Calculated properties

rev-vdW-DF2 predicts that I substituting for S in In3Se2S in C2/m (1 in 6) (remark: doubtful: it includes the strain energy of another functional's geometry) has a substitutional energy of 0.41 eV. HSE06 predicts that the (110) surface plane of tetragonal Ga1 Pd1 Rh1 Zn1 in P4mm (10.7 Å thick film) (remark: doubtful: it includes the strain energy of another functional's geometry) has a surface formation energy of 1.37 J/m2.